Simulation summary

crystal & space group & system & observed & functional & result \\
\hline
MoGeSi & P4/nmm, #129 & - & - & DFT (PBEsol) & phonon contribution to the resistivity at T = 300 K along the best-conducting axis 11.46 μΩ·cm; resistivity anisotropy ρ$_{max}$/ρ$_{min}$ 1.47; Ziman resistivity ρ$_{e}$-ph at T = 77 K 1.44 μΩ·cm; phonon-limited TCR at 300 K 0.40 % per K; Drude scattering time τ at 300 K 50.1 fs; PBEsol plasma energy 2.59 eV \\
Si$_{2}$OCl$_{2}$ & C2/m, #12 & - & - & r2SCAN+D4 & density 1.90 g/cc; E$_{compound}$ − E$_{competing}$ phases 188 meV per atom \\
Y$_{3}$AuSiSe$_{7}$ & P6$_{3}$, #173 & temperature: 300 & - & Boltzmann equation in PET-MAD, on a structure that the potential relaxed and DFT didn't & mean LTC at 300 K (phonon Boltzmann equation, machine-learned force field) 0.91 W/m·K; highest principal lattice thermal conductivity at 300 K from the Peierls–Boltzmann equation with a machine-learned force field 1.11 W/m·K; κ$_{L}$ along the lowest-κ direction at 300 K (MLIP, BTE) 0.81 W/m·K; anisotropy factor κ$_{lat}$(max)/κ$_{lat}$(min) at T = 300 K from the BTE with MLIP force constants 1.36; directionally averaged lattice thermal conductivity κ$_{L}$ of the isotopically pure crystal at 300 K from the phonon BTE with an ML potential 0.93 W/m·K; average fractional linewidth Γ/ω at T = 300 K from the phonon BTE with an ML potential 2.5 % \\
LiHoS$_{2}$ (lithium holmium sulfide) & R$\bar{3}$m, #166 & temperature: 300, carriers: holes, doping: 19 & - & strained cells' stresses (PBEsol) & longitudinal elastic stiffness given to AMSET 98 GPa \\
hexagonal silver(I) oxide & P$\bar{3}$m1, #164 & - & Ag2O (phase not stated): formation enthalpy = -31 kJ/mol (from decomposition to the elements) & r2SCAN+rVV10 & formation energy from the elements -0.08 eV per atom \\
BiCdSe (bismuth cadmium selenide) & R$\bar{3}$m, #166 & - & - & HSE06 with spin-orbit coupling & energy gap E$_{g}$ from HSE06 with spin-orbit interaction 0.28 eV; topological bandgap E$_{g}$,topo (HSE06) 0.00 eV \\
SrRhGe$_{3}$ (strontium rhodium germanide) & I4mm, #107 & - & - & r2SCAN, from the optical spectrum & plasma frequency of the Drude term 4.23 eV \\
WOBr3 & P-1 & - & - & DFT (r2SCAN) & optical dielectric constant 6.25 \\